First-principles data

Q: What does r²SCAN+SOC give for electron carriers in MoSeS (P-6m2, no. 187) (remark: The undoped crystal's own electrons and holes change the coefficient by 10 μV/K or more up to 10¹⁸ per cm³ at 600 K and up to 10¹⁹ at 900 K, and the second set's often at heavier doping and lower temperature too. Those values hang on the gap, and on giving electrons and holes the same relaxation time. r2SCAN usually makes a gap too narrow. HSE06 gives these bands a gap of 0.97 eV)?
A: The thermoelectric power (TEP) at 600 K with doping of 1e+18 per cubic centimetre is -551 uV/K, the thermoelectric power (TEP) at 600 K with doping of 1e+19 per cubic centimetre is -397 uV/K, the thermoelectric power (TEP) at 600 K with doping of 1e+20 per cubic centimetre is -200 uV/K and the thermoelectric power (TEP) at 600 K with doping of 1e+21 per cubic centimetre is -57 uV/K.

Q: What does r²SCAN+SOC give for p-type carriers in ZrAg4Se4 (I-42m, no. 121)?
A: The thermoelectric power (TEP) at 600 K with doping of 1e+18 per cubic centimetre is 706 uV/K, the thermoelectric power (TEP) at 600 K with doping of 1e+19 per cubic centimetre is 508 uV/K, the thermoelectric power (TEP) at 600 K with doping of 1e+20 per cubic centimetre is 314 uV/K and the thermoelectric power (TEP) at 600 K with doping of 1e+21 per cubic centimetre is 139 uV/K.

Q: What does HSE06+SOC give for p-type carriers in Cd2K2O3 (P2_1/c, no. 14)?
A: The thermoelectric power (TEP) at 600 K with doping of 1e+18 per cubic centimetre is 702 uV/K, the thermoelectric power (TEP) at 600 K with doping of 1e+19 per cubic centimetre is 504 uV/K, the thermoelectric power (TEP) at 600 K with doping of 1e+20 per cubic centimetre is 313 uV/K and the thermoelectric power (TEP) at 600 K with doping of 1e+21 per cubic centimetre is 147 uV/K.

Q: What does r²SCAN+SOC give for p-type carriers in Au5Cs7O2 (Immm, no. 71) (remark: The undoped crystal's own electrons and holes change the coefficient by 10 μV/K or more up to 10¹⁹ per cm³ at 900 K, and the second set's often at heavier doping and lower temperature too. Those values, of which some even have their sign reversed, hang on the gap, and on giving electrons and holes the same relaxation time. r2SCAN usually makes a gap too narrow. HSE06 gives these bands a gap of 1.71 eV)?
A: The thermoelectric power (TEP) at 600 K with doping of 1e+18 per cubic centimetre is 669 uV/K, the thermoelectric power (TEP) at 600 K with doping of 1e+19 per cubic centimetre is 474 uV/K, the thermoelectric power (TEP) at 600 K with doping of 1e+20 per cubic centimetre is 274 uV/K and the thermoelectric power (TEP) at 600 K with doping of 1e+21 per cubic centimetre is 65 uV/K.

Task: estimate the r²SCAN+SOC result for p-type carriers in TmNaS2 (R-3m, no. 166).
Answer: thermoelectric power (TEP) at 600 K with doping of 1e+18 per cubic centimetre 664 uV/K, thermoelectric power (TEP) at 600 K with doping of 1e+19 per cubic centimetre 467 uV/K, thermoelectric power (TEP) at 600 K with doping of 1e+20 per cubic centimetre 282 uV/K and thermoelectric power (TEP) at 600 K with doping of 1e+21 per cubic centimetre 138 uV/K

Task: estimate the r²SCAN+SOC result for electron carriers in ordered Hf0.5Ti0.5S2 (P2/m, no. 10) (remark: The undoped crystal's own electrons and holes change the coefficient by 10 μV/K or more up to 10¹⁹ per cm³ at 600 K and up to 10²⁰ at 900 K, and the second set's often at heavier doping and lower temperature too. Those values, of which some even have their sign reversed, hang on the gap, and on giving electrons and holes the same relaxation time. r2SCAN usually makes a gap too narrow. HSE06 gives these bands a gap of 1.08 eV).
Answer: thermoelectric power (TEP) at 600 K with doping of 1e+18 per cubic centimetre -190 uV/K, thermoelectric power (TEP) at 600 K with doping of 1e+19 per cubic centimetre -477 uV/K, thermoelectric power (TEP) at 600 K with doping of 1e+20 per cubic centimetre -304 uV/K and thermoelectric power (TEP) at 600 K with doping of 1e+21 per cubic centimetre -144 uV/K

Q: What does r²SCAN+SOC give for electrons in Mg4B6O13 (I-43m)?
A: The thermoelectric power (TEP) at 600 K with doping of 1e+18 per cubic centimetre is -521 uV/K, the thermoelectric power (TEP) at 600 K with doping of 1e+19 per cubic centimetre is -325 uV/K, the thermoelectric power (TEP) at 600 K with doping of 1e+20 per cubic centimetre is -146 uV/K and the thermoelectric power (TEP) at 600 K with doping of 1e+21 per cubic centimetre is -39 uV/K.

Q: What does HSE06+SOC give for p-type carriers in Ca3SbAs (Pmmn, no. 59)?
A: The thermoelectric power (TEP) at 600 K with doping of 1e+18 per cubic centimetre is 540 uV/K, the thermoelectric power (TEP) at 600 K with doping of 1e+19 per cubic centimetre is 344 uV/K, the thermoelectric power (TEP) at 600 K with doping of 1e+20 per cubic centimetre is 164 uV/K and the thermoelectric power (TEP) at 600 K with doping of 1e+21 per cubic centimetre is 48 uV/K.